Calculated properties

* amorphous Ga-Zn oxide (Ga:Zn = 2:1), H atom (neighbours Ga at 1.58 Å (which has 3 O); nearest O at 2.79 and 2.84 Å) at an O vacancy holding one H (charge 0; as H on metal; the missing O was bonded to 3 Ga; nearest metals Ga at 2.2 Å, Ga at 2.3 Å, Ga at 2.4 Å, Ga at 2.7 Å and Zn at 3.0 Å): HSE06 on r²SCAN geometries (remark: a learned potential made the glass; this form is never the stable one in HSE06) net s spin on the atom (in its PAW sphere) 0.008 electrons
* non-crystalline Ga-Zn oxide of metal composition Ga:Zn = 1:5, H atom (neighbours Zn at 1.65 Å (which has 2 O), Zn at 1.79 Å (3 O); nearest O at 2.67 and 2.68 Å) at an O vacancy holding one H (charge 0; as H on metal; the missing O was bonded to 1 Ga and 3 Zn; nearest metals Zn at 1.6 Å, Ga at 1.9 Å, Zn at 2.3 Å, Zn at 2.3 Å and Ga at 3.2 Å): HSE06 on r²SCAN geometries (remark: a learned potential made the glass; it may ionize in a larger cell; this form is never the stable one in HSE06) net s spin on the atom (in its PAW sphere) 0.052 electrons
* amorphous oxide with a metal composition of In:Ga:Zn = 5:1:6, In atom (neighbours O at 2.13, 2.14, 2.16, 2.19, 2.31 and 2.35 Å; nearest metal Zn at 3.00 Å; 5.01 Å from the defect) at an O vacancy holding one H (charge 0; as H on metal; the missing O was bonded to 2 In and 2 Zn; nearest metals In at 1.7 Å, In at 2.1 Å, Zn at 2.5 Å, Zn at 2.7 Å and Zn at 2.9 Å): HSE06 on r²SCAN geometries (remark: a learned potential made the glass; it may ionize in a larger cell; this form is never the stable one in HSE06) net s spin on the atom (in its PAW sphere) 0.002 electrons, net p spin on the atom (in its PAW sphere) 0.001 electrons, net d spin on the atom (in its PAW sphere) 0.001 electrons
* amorphous In-Ga-Zn oxide (In:Ga:Zn = 1:1:2), In atom (neighbours O at 2.07, 2.11, 2.14, 2.15 and 2.35 Å; nearest metal Zn at 3.04 Å; 4.22 Å from the defect) at an O vacancy holding one H (charge 0; as H on metal; the missing O was bonded to 1 In, 1 Ga and 1 Zn; nearest metals In at 2.0 Å, Zn at 2.2 Å, Ga at 2.4 Å, Zn at 3.1 Å and Zn at 3.2 Å): r²SCAN (remark: a learned potential made the glass; it may ionize in a larger cell; this form is never the stable one in HSE06) net s spin on the atom (in its PAW sphere) 0.004 electrons, net p spin on the atom (in its PAW sphere) 0.002 electrons, net d spin on the atom (in its PAW sphere) 0.002 electrons
* low-density amorphous InGaZnO₄ (4.75 g/cm³), In atom (neighbours O at 2.06, 2.07, 2.13, 2.25, 2.28 and 2.31 Å; nearest metal Ga at 3.01 Å; 6.8 Å from the defect) at an O vacancy holding one H (charge 0; as H on metal; the missing O was bonded to 3 In; nearest metals In at 2.2 Å, In at 2.3 Å, In at 2.4 Å, Zn at 3.2 Å and In at 3.7 Å): HSE06 on r²SCAN geometries (remark: a learned potential made the glass; it may ionize in a larger cell; this form is never the stable one in HSE06) net s spin on the atom (in its PAW sphere) 0.003 electrons, net p spin on the atom (in its PAW sphere) 0.001 electrons, net d spin on the atom (in its PAW sphere) 0.000 electrons
* Ga₂O₃ in the amorphous phase, Ga atom (neighbours O at 1.83, 1.87, 1.87 and 1.88 Å; nearest metal Ga at 2.97 Å; 4.08 Å from the defect) at an O vacancy with one H 3.4 Å away (charge 0; as H on metal; the missing O was bonded to 3 Ga; the metals nearest to the vacant site are Ga at 2.2 Å, Ga at 2.4 Å, Ga at 2.6 Å, Ga at 3.1 Å and Ga at 3.3 Å): LAK on r²SCAN geometries (remark: a learned potential made the glass; this form is never the stable one in HSE06) net s spin on the atom (in its PAW sphere) 0.002 electrons, net p spin on the atom (in its PAW sphere) 0.003 electrons, net d spin on the atom (in its PAW sphere) 0.001 electrons
* amorphous oxide with a metal composition of In:Ga:Zn = 1:2:1, Zn atom (neighbours O at 1.94, 1.96 and 2.01 Å; H at 1.78 Å; nearest metal In at 2.86 Å; 1.78 Å from the defect) at an O vacancy with one H 3.4 Å away (charge 0; as H on metal; the missing O was bonded to 1 In, 2 Ga and 1 Zn; the metals nearest to the vacant site are In at 1.8 Å, Zn at 2.0 Å, Ga at 2.5 Å, Ga at 3.2 Å and Ga at 3.3 Å): HSE06 on r²SCAN geometries (remark: a learned potential made the glass; this form is never the stable one in HSE06) net s spin on the atom (in its PAW sphere) 0.007 electrons, net p spin on the atom (in its PAW sphere) 0.024 electrons, net d spin on the atom (in its PAW sphere) 0.019 electrons
* non-crystalline Ga-Zn oxide of metal composition Ga:Zn = 5:1, Zn atom (neighbours O at 1.90, 1.91 and 1.94 Å; nearest metal Ga at 3.04 Å; 4.52 Å from the defect) at an O vacancy with one H 2.9 Å away (charge 0; as H on metal; the missing O was bonded to 3 Ga; the metals nearest to the vacant site are Ga at 1.7 Å, Ga at 1.8 Å, Ga at 2.2 Å, Ga at 3.4 Å and Ga at 3.4 Å): HSE06 on r²SCAN geometries (remark: a learned potential made the glass; this form is never the stable one in HSE06) net s spin on the atom (in its PAW sphere) 0.003 electrons, net p spin on the atom (in its PAW sphere) 0.003 electrons, net d spin on the atom (in its PAW sphere) 0.002 electrons
* amorphous oxide with a metal composition of In:Ga:Zn = 2:3:1, O atom (neighbours Ga at 1.95 Å (which has 5 O), In at 2.17 Å (4 O), In at 2.26 Å (5 O), In at 2.34 Å (6 O); 2.74 Å from the defect) at an O vacancy holding one H (charge 0; as H on metal; the missing O was bonded to 2 In and 2 Ga; nearest metals Ga at 2.0 Å, In at 2.1 Å, Ga at 2.2 Å, In at 2.2 Å and Zn at 3.4 Å): LAK on r²SCAN geometries (remark: a learned potential made the glass; it may ionize in a larger cell; this form is never the stable one in HSE06) net s spin on the atom (in its PAW sphere) 0.007 electrons, net p spin on the atom (in its PAW sphere) 0.059 electrons
* non-crystalline In-Zn oxide of metal composition In:Zn = 1:1, In atom (neighbours O at 2.09, 2.09, 2.11, 2.20 and 2.26 Å; nearest metal Zn at 3.21 Å; 4.7 Å from the defect) at an O vacancy holding one H (charge 0; as H on metal; the missing O was bonded to 3 In; nearest metals In at 2.0 Å, In at 2.3 Å, Zn at 2.8 Å, In at 2.8 Å and Zn at 3.2 Å): HSE06 on r²SCAN geometries (remark: a learned potential made the glass; it may ionize in a larger cell; this form is never the stable one in HSE06) net s spin on the atom (in its PAW sphere) 0.003 electrons, net p spin on the atom (in its PAW sphere) 0.001 electrons, net d spin on the atom (in its PAW sphere) 0.001 electrons
* non-crystalline In-Ga oxide of metal composition In:Ga = 1:1, In atom (neighbours O at 2.05, 2.06, 2.10, 2.27 and 2.30 Å; nearest metal Ga at 2.90 Å; 3.81 Å from the defect) at an O vacancy (charge +1; the missing O was bonded to 1 In and 2 Ga; nearest metals Ga at 1.6 Å, In at 2.1 Å, Ga at 2.8 Å, In at 3.4 Å and Ga at 3.5 Å): HSE06 on r²SCAN geometries (remark: a learned potential made the glass) net s spin on the atom (in its PAW sphere) 0.003 electrons, net p spin on the atom (in its PAW sphere) 0.001 electrons, net d spin on the atom (in its PAW sphere) 0.000 electrons
* non-crystalline Ga-Zn oxide of metal composition Ga:Zn = 1:1, O atom (neighbours Ga at 1.84 Å (which has 3 O), Ga at 1.84 Å (4 O), Ga at 1.92 Å (5 O); 3.07 Å from the defect) at an O vacancy (charge +1; the missing O was bonded to 2 Ga and 1 Zn; nearest metals Ga at 1.6 Å, Ga at 2.0 Å, Zn at 2.4 Å, Zn at 3.1 Å and Zn at 3.2 Å): LAK on r²SCAN geometries (remark: a learned potential made the glass; this form is never the stable one in HSE06) net s spin on the atom (in its PAW sphere) 0.005 electrons, net p spin on the atom (in its PAW sphere) 0.059 electrons
* amorphous In-Ga oxide (In:Ga = 1:2), In atom (neighbours O at 2.09, 2.11, 2.11, 2.15 and 2.31 Å; nearest metal Ga at 3.09 Å; 4.06 Å from the defect) at an O vacancy holding one H (charge 0; as H on metal; the missing O was bonded to 2 In and 2 Ga; nearest metals Ga at 1.7 Å, Ga at 2.3 Å, In at 2.4 Å, In at 2.6 Å and Ga at 3.6 Å): HSE06 on r²SCAN geometries (remark: a learned potential made the glass; it may ionize in a larger cell; this form is never the stable one in HSE06) net s spin on the atom (in its PAW sphere) 0.004 electrons, net p spin on the atom (in its PAW sphere) 0.002 electrons, net d spin on the atom (in its PAW sphere) 0.001 electrons
* amorphous oxide with a metal composition of In:Ga:Zn = 1:3:6, In atom (neighbours O at 2.06, 2.11, 2.16, 2.17 and 2.33 Å; nearest metal Ga at 3.11 Å; 4.69 Å from the defect) at an O vacancy holding one H (charge 0; as H on metal; the missing O was bonded to 2 Ga and 2 Zn; nearest metals Zn at 2.0 Å, Zn at 2.1 Å, Ga at 2.1 Å, Ga at 2.3 Å and Zn at 3.1 Å): r²SCAN (remark: a learned potential made the glass; this form is never the stable one in HSE06) net s spin on the atom (in its PAW sphere) 0.004 electrons, net p spin on the atom (in its PAW sphere) 0.003 electrons, net d spin on the atom (in its PAW sphere) 0.001 electrons
* non-crystalline In-Ga oxide of metal composition In:Ga = 1:5, Ga atom (neighbours O at 1.82, 1.85, 1.91 and 2.04 Å; nearest metal Ga at 2.98 Å; 4.96 Å from the defect) at an O vacancy holding one H (charge 0; as H on metal; the missing O was bonded to 3 Ga; nearest metals Ga at 1.9 Å, Ga at 1.9 Å, Ga at 2.5 Å, Ga at 3.3 Å and Ga at 3.5 Å): LAK on r²SCAN geometries (remark: a learned potential made the glass; this form is never the stable one in HSE06) net s spin on the atom (in its PAW sphere) 0.011 electrons, net p spin on the atom (in its PAW sphere) 0.024 electrons, net d spin on the atom (in its PAW sphere) 0.013 electrons
* amorphous oxide with a metal composition of In:Ga:Zn = 2:1:1, In atom (neighbours O at 2.15, 2.15, 2.16, 2.27 and 2.32 Å; nearest metal Ga at 3.07 Å; 2.19 Å from the defect) with the most spin in its sphere at an O vacancy with one H 2.0 Å away (charge 0; as H on metal; the missing O was bonded to 2 In and 2 Zn; the metals nearest to the vacant site are In at 2.1 Å, In at 2.2 Å, Zn at 2.2 Å, Zn at 2.4 Å and Zn at 3.4 Å): HSE06 on r²SCAN geometries (remark: a learned potential made the glass; it may ionize in a larger cell; this form is never the stable one in HSE06) net s spin on the atom (in its PAW sphere) 0.082 electrons, net p spin on the atom (in its PAW sphere) 0.036 electrons, net d spin on the atom (in its PAW sphere) 0.009 electrons